Crystal & System & Method & Remark & Energy of the heaped or upright form less the flat-lying form [eV] \\
\hline
a 6-atom Ag cluster on Cu(111) & unreacted with the surface & r²SCAN+rVV10 & this method missed its lab check; a larger cell may hold a lower, longer shape & 0.39 \\
In_6 on clean MgO(100) & no reaction with the surface & HSE06+D3(BJ)//r²SCAN+rVV10 & the same calculation in r2SCAN+rVV10 missed its lab check & 0.60 \\
Ag6/Ti(0001) & no reaction with the surface & PBEsol & the same calculation in r2SCAN+rVV10 missed its lab check; a larger cell may hold a lower, longer shape; the program warned about an electronic state; the slab's magnetism may be an artefact & 1.22 \\
a 5-atom Zn cluster on monolayer WSe2 & unreacted with the surface & rev-vdW-DF2 & the same calculation in r2SCAN+rVV10 missed its lab check; a larger cell may hold a lower, longer shape & 0.01 \\
2-atom Ni cluster on α-cristobalite SiO2(101) at 4.9 F nm⁻² & no reaction with the surface & HSE06+D3(BJ)//r²SCAN+rVV10 & the same calculation in r2SCAN+rVV10 missed its lab check; rests on an intact structure that is metastable against reacting with the surface; the flat form isn't level & 0.25 \\
6-atom Au cluster on clean W2N(001) in the tetragonal β-Mo2N structure type & no reaction with the surface & PBEsol & the same calculation in r2SCAN+rVV10 missed its lab check; the surface is metastable, as it has a lower form; the flat form isn't level & 1.71 \\
a 6-atom W cluster on bare β-Si3N4(0001) & unreacted with the surface & PBEsol & the same calculation in r2SCAN+rVV10 missed its lab check; rests on an intact structure that is metastable against reacting with the surface; the surface is metastable, as it has a lower form; the flat form isn't level & -0.55 \\
a 4-atom Ta cluster on bare α-Al2O3(0001) & unreacted with the surface & rev-vdW-DF2 & the same calculation in r2SCAN+rVV10 missed its lab check; the flat form isn't level & 0.56 \\
Ru4 adsorbed on clean wurtzite ZnO(10-10) & no reaction with the surface & rev-vdW-DF2 & the same calculation in r2SCAN+rVV10 missed its lab check; its magnetic state differs between methods & 0.49 \\
tantalum cluster (n = 4) on a bare TaN(100) substrate in the distorted cubic phase & no reaction with the surface & PBEsol & the same calculation in r2SCAN+rVV10 missed its lab check; rests on an intact structure that is metastable against reacting with the surface; a soft, vacancy-free slab, unlike the real crystal & 2.99 \\
Ti_6 cluster on graphene & no reaction with the surface & r²SCAN+rVV10 & this method missed its lab check & -0.93 \\
Ir_5 on clean RuAl(110) & no reaction with the surface & r²SCAN+rVV10 & this method missed its lab check; a larger cell may hold a lower, longer shape; the slab's magnetism may be an artefact & 1.16 \\
a 5-atom Rh cluster on bare TiC(100) & unreacted with the surface & PBEsol & the same calculation in r2SCAN+rVV10 missed its lab check; a larger cell may hold a lower, longer shape; rests on an intact structure that is metastable against reacting with the surface & 0.58 \\
6-atom magnesium cluster on the (111) surface of silicon, each top Si atom capped by one H & no reaction with the surface & PBEsol & the same calculation in r2SCAN+rVV10 missed its lab check; a larger cell may hold a lower, longer shape & -0.14 \\
Mg3/W(110) & no reaction with the surface & RPBE & the same calculation in r2SCAN+rVV10 missed its lab check; a much lower form may have been missed; the program warned about an electronic state & 3.04 \\
cluster of 5 Bi atoms on a 1L h-BN sheet & no reaction with the surface & r²SCAN+rVV10 & this method missed its lab check; the program warned about an electronic state & -0.92 \\